First-principles data

formula, case, theory, work function [eV]
A15 Zr3Au, (310) surface plane, r2SCAN, 3.61